First-principles data

formula	symmetry	case	functional	remark	result	measured
LuO<sub>6</sub>Y<sub>3</sub>	C2, monoclinic	V<sub>Lu</sub>, position 2a, x/a = 0, y/b = 0.5, z/c = 0	r²SCAN with HSE06 band edges	-	unpaired electron number in the q = -2 state 1; unpaired electron number in the q = -3 state 0.00	-
ordered Hf<sub>0.5</sub>Ti<sub>0.5</sub>O<sub>2</sub>	P-1, triclinic	O<sub>i</sub>	r²SCAN with HSE06 band edges	-	(2+/+) thermodynamic transition level above the valence band edge 0.61 eV; (2+/+) thermodynamic transition level below the conduction band edge 4.31 eV; (+/0) thermodynamic transition level above the valence band edge 1.26 eV; (+/0) thermodynamic transition level below the conduction band edge 3.66 eV; (0/2-) thermodynamic transition level above the valence band edge 2.17 eV; (0/2-) thermodynamic transition level below the conduction band edge 2.75 eV	-
GdBi2O4I	P4/mmm	(001) surface, ending in half a plane of I over Bi	DFT (r2SCAN)	-	outward relaxation of surface I atoms relative to the slab center -0.18 Å	-
Mg<sub>2</sub>Pt	I4/mcm, tetragonal	(101) facet, Mg termination above Pt	DFT (r2SCAN)	-	WF 3.89 eV	-
wurtzite zinc telluride	-	(10-10) facet, ZnTe termination above ZnTe, from the bulk band edges	r²SCAN+rVV10	-	ionization potential (IP) 5.35 eV	ZnTe (F-43m): ionisation energy 5.79 eV
Ag2MgSiTe4	I-42m	F on Te's site	hybrid DFT (HSE06)	-	(+/-) thermodynamic transition level above the valence band edge 0.87 eV; (+/-) thermodynamic transition level below the conduction band edge 0.55 eV	-
Ag<sub>2</sub>BeSe<sub>4</sub>Sn	I-42m, tetragonal	Sn<sub>Ag</sub>, growth conditions giving the lowest defect formation energy	r²SCAN+rVV10 with HSE06 band edges	further charges may be stable	defect formation energy at mid-gap 1.52 eV	-
Ba6SrZr(BO3)6	R-3	Ni on Zr's site	r²SCAN with HSE06 band edges	further charges may be stable	ZPL position for electron capture by a center of charge -1 3.83 eV; reorganisation energy λ for electron capture by a centre of charge -1 1.05 eV; average phonon energy ⟨ħω⟩ for electron trapping at a defect of charge -1 78 meV; Huang–Rhys factor (lower bound) for electron capture in the -1 charge state 13.4; classical electron capture barrier ΔE<sub>b</sub> (initial charge -1) 1.84 eV; PL band maximum ħω_max for radiative capture of a CBM electron in charge state -1 2.78 eV	-
Br<sub>6</sub>Li<sub>2</sub>Po	P-31m, trigonal	-	r²SCAN+rVV10	-	ΔE<sub>f</sub> -1.08 eV atom⁻¹	-
La5Bi3	P63/mcm	(0001) surface, ending in half a plane of La over La3Bi3	r²SCAN+rVV10	-	WF 2.50 eV	-
LiErGe	P-62m	(0001) surface, ending in Li3Ge2 over Er3Ge and, on the other side, ending in Er3Ge over Li3Ge2	DFT (r2SCAN)	-	mean surface energy γ 1.61 J m-2; mean tensile surface stress averaged over in-plane directions 0.5 N/m	-
Ba<sub>2</sub>MgP<sub>2</sub>	Cmc2<sub>1</sub>, orthorhombic	neutral V<sub>Ba</sub>, lattice site 4a (0 0.04 0), μ_Ba at the Ba-rich limit	r²SCAN+rVV10	-	formation energy before geometry optimization 5.29 eV; change in total magnetic moment 0.0 μ_B	-
Ca<sub>3</sub>O<sub>6</sub>Sb	R-3, rhombohedral	neutral V<sub>Sb</sub>, 3b site (0, 0, 0.5), under Sb-rich conditions	DFT (r2SCAN)	-	formation energy before geometry optimization 14.28 eV	-
Zn2GaPN4	I-4	interstitial N	r²SCAN with HSE06 band edges	-	ZPL position for electron capture by a center of charge +1 1.97 eV; reorganisation energy λ for electron capture by a centre of charge +1 0.91 eV; average phonon energy ⟨ħω⟩ for electron trapping at a defect of charge +1 76 meV; classical electron capture barrier ΔE<sub>b</sub> (initial charge +1) 0.30 eV; PL band maximum ħω_max for radiative capture of a CBM electron in charge state +1 1.05 eV; emission FWHM at 300 K for electron capture in charge state +1 0.65 eV	-
B<sub>2</sub>BaIr<sub>2</sub>	I4/mmm, tetragonal	(103) facet, half a layer of Ba termination above B	DFT (r2SCAN)	-	half the trace of the surface stress tensor (tensile positive) -1.0 N/m	-
Ca<sub>5</sub>O<sub>6</sub>V	C2/m, monoclinic	(131) facet, Ca5O6V termination above Ca5O6V	r²SCAN+U	-	computed E<sub>gap</sub> at the surface 1.44 eV	-
hexagonal boron nitride	-	H diffusing interstitially, singly negative	CCSD(T) embedded in RPA+	this method missed its lab check	activation energy for migration in the (0 0 1) plane 0.44 eV	-
VSe<sub>2</sub> (vanadium diselenide)	C2/m, monoclinic	-	r²SCAN+rVV10	-	single-layer total magnetization 1.09 μB per formula unit; single-layer thickness (outermost atoms, center to center) 3.08 Å; bulk layer spacing d 6.30 Å; shortest interatomic distance between layers 3.76 Å	-
Ga<sub>2</sub>O<sub>3</sub> (gallium(III) oxide)	Pbcn, orthorhombic	Al<sub>Ga</sub>	r²SCAN with HSE06 band edges	-	unpaired electron number in the q = +2 state 0.00; unpaired electron number in the q = +1 state 1; unpaired electron number in the q = 0 state 0.00	-
wurtzite AlN	P63mc	Ca on Al's site next to a vacancy of N	DFT (r2SCAN)	-	(2+/+) thermodynamic transition level above the valence band edge 0.90 eV; (+/0) thermodynamic transition level above the valence band edge 1.27 eV; (0/-) thermodynamic transition level above the valence band edge 4.00 eV; (-/2-) thermodynamic transition level above the valence band edge 4.72 eV	-
GePdS<sub>3</sub>	C2/m, monoclinic	Ge<sub>S</sub>, atomic position 4i: 0.42, 0, 0.71	hybrid DFT (HSE06)	further charges may be stable	(2+/0) thermodynamic transition level above the valence band edge 0.58 eV; (2+/0) thermodynamic transition level below the conduction band edge 1.65 eV; (0/-) thermodynamic transition level above the valence band edge 1.61 eV; (0/-) thermodynamic transition level below the conduction band edge 0.62 eV; (-/2-) thermodynamic transition level above the valence band edge 1.91 eV; (-/2-) thermodynamic transition level below the conduction band edge 0.31 eV	-
IrNiTi<sub>2</sub>	Fm-3m, cubic	(110) facet, IrNiTi2 termination above IrNiTi2	DFT (r2SCAN)	-	outward relaxation of surface Ti atoms relative to the slab center 0.09 Å; outward relaxation of surface Ni atoms relative to the slab center -0.26 Å; outward relaxation of surface Ir atoms relative to the slab center -0.18 Å	-
monoclinic hafnia	-	Sn<sub>Hf</sub>–V<sub>Hf</sub>	PBE0	the host may rearrange around Sn_Hf–v_Hf(-2); Sn_Hf–v_Hf(-4) may not be converged; Sn_Hf–v_Hf can rearrange into a lower defect	(2-/4-) thermodynamic transition level above the valence band edge 2.55 eV	-
Bi<sub>3</sub>Ga<sub>5</sub>O<sub>12</sub>	Ia-3d, cubic	vanadium incorporated on the Ga sublattice, 24d site (0.38, 0, 0.25)	r²SCAN with HSE06 band edges	further charges may be stable	unpaired electron number in the q = +2 state 0.00; unpaired electron number in the q = +1 state 1; unpaired electron number in the q = 0 state 2	-
Bi<sub>2</sub>SSe<sub>2</sub>	R3m, rhombohedral	Se<sub>S</sub>	r²SCAN+rVV10 with HSE06 band edges	further charges may be stable; Its formation energy is below zero at every Fermi level, so either the crystal takes up this defect in bulk, or a competing phase that would limit it isn't listed	(4+/0) thermodynamic transition level above the valence band edge 0.03 eV; (4+/0) thermodynamic transition level below the conduction band edge 1.08 eV	-
α-tellurium dioxide	P4<sub>1</sub>2<sub>1</sub>2, tetragonal	(001) facet, O termination above Te	DFT (r2SCAN)	-	outward relaxation of surface O atoms relative to the slab center -0.98 Å	-
La2SiO5	P21/c	neutral O vacancy, site 4e at 0.23 0.25 0.3, O-rich	DFT (r2SCAN)	-	formation energy before geometry optimization 6.44 eV; change in total magnetic moment 0.0 μ_B	-
O<sub>12</sub>S<sub>3</sub>Sn<sub>2</sub>	P-1, triclinic	N<sub>O</sub>, atomic position 2i: 0.31, 0.77, 0.03	r²SCAN+rVV10 with HSE06 band edges	-	ZPL position for electron capture by a center of charge 0 3.29 eV; reorganisation energy λ for electron capture by a centre of charge 0 1.61 eV; average phonon energy ⟨ħω⟩ for electron trapping at a defect of charge 0 74 meV; classical electron capture barrier ΔE<sub>b</sub> (initial charge 0) 0.44 eV; PL band maximum ħω_max for radiative capture of a CBM electron in charge state 0 1.68 eV; emission FWHM at 300 K for electron capture in charge state 0 0.86 eV	-
CeMg2Si2-type As<sub>2</sub>BaPd<sub>2</sub>	-	(100) facet, half a layer of PdAs<sub>2</sub> termination above BaPd	DFT (r2SCAN)	-	WF 4.43 eV	-
CoFe<sub>5</sub>	P-3m1, trigonal	(10-10) facet, 2 Fe termination above FeCo	DFT (r2SCAN)	-	local magnetic moment of the topmost Fe atoms 3.04 μ_B; local magnetic moment of the topmost Co atoms 1.96 μ_B	-
CFN<sub>2</sub>Y	P2<sub>1</sub>/m, monoclinic	V<sub>F</sub>	r²SCAN with HSE06 band edges	-	(+/0) thermodynamic transition level above the valence band edge 3.75 eV; (+/0) thermodynamic transition level below the conduction band edge 0.81 eV; (0/-) thermodynamic transition level above the valence band edge 4.01 eV; (0/-) thermodynamic transition level below the conduction band edge 0.54 eV	-
GeS<sub>2</sub>Se<sub>2</sub>Sr<sub>2</sub>	Ama2, orthorhombic	(100) facet, half a layer of Sr termination above Se, from the bulk band edges	hybrid DFT (HSE06)	-	ionization potential (IP) 5.35 eV	-